First-principles data

When the vacancy–vacancy complex (V_O–V_Zn) in ZnO (charge +2, spin 1, about Cs symmetry, nucleus: Zn with 4 O at 1.94 to 2.01 Å, 2.01 Å from the atom with the most spin, mean of 2 alike, the higher in isotropic coupling's size of 2 such) is calculated with HSE (remark: the isotropic part lacks core polarization), the isotropic ⁶⁷Zn hyperfine coupling a is -9.78 MHz and the axial ⁶⁷Zn hyperfine coupling b (A∥ = a + 2b) is 1.21 MHz.